formula; space group; system; observed; theory; result
Pt3Cu; Cmmm; -; -; r²SCAN; "lattice parameter a 5.446 Å; length of lattice vector b 7.734 Å; lattice parameter c 2.747 Å; D_calc 18.62 g cm⁻³; mean NN distance 2.723 Å"
CdHg4S4Se; R3m, No. 160; -; -; r²SCAN; "lattice parameter a 4.223 Å; lattice parameter c 51.64 Å; D_calc 7.006 g cm⁻³; mean NN distance 2.572 Å"
LaC8; P6/mmm, No. 191; -; -; r²SCAN; "lattice parameter a 4.985 Å; lattice parameter c 4.723 Å; D_calc 3.840 g cm⁻³; mean NN distance 1.580 Å"
CsScS2; R3m, No. 160; -; -; r²SCAN; "lattice parameter a 3.870 Å; lattice parameter c 24.05 Å; D_calc 3.864 g cm⁻³; mean NN distance 2.826 Å; mean nearest-neighbour (NN) distance of scandium for a coordination number of 6 2.630 Å"
Ba6ZrO8; Fm-3m; -; -; r²SCAN; "lattice parameter a 10.77 Å; D_calc 5.543 g cm⁻³; mean NN distance 2.445 Å"
wurtzite BP; P6_3mc, No. 186; uniaxial strain ∥ [11-20]: +2%; unstrained BP (sphalerite, F-43m): density 2.97 g/cm³ (theoretical (X-ray) density); r²SCAN; "lattice parameter a 3.198 Å; lattice parameter c 5.286 Å; D_calc 2.932 g cm⁻³; mean NN distance 1.958 Å; shortest P nearest-neighbour distance 1.958 Å; first-shell P bond distance (max.) 1.982 Å"
AgAl5; C2/m; -; -; r²SCAN; "lattice parameter a 4.970 Å; length of lattice vector b 2.855 Å; lattice parameter c 13.66 Å; D_calc 4.159 g cm⁻³; mean NN distance 2.808 Å; mean nearest-neighbour (NN) distance of silver for a coordination number of 12 2.839 Å"
YInGe2O7; C2, No. 5; biaxially strained by +1% in the (001) plane; -; r²SCAN; "lattice parameter a 6.948 Å; length of lattice vector b 9.020 Å; lattice parameter c 4.851 Å; D_calc 5.143 g cm⁻³; mean NN distance 1.831 Å; shortest O nearest-neighbour distance 1.743 Å"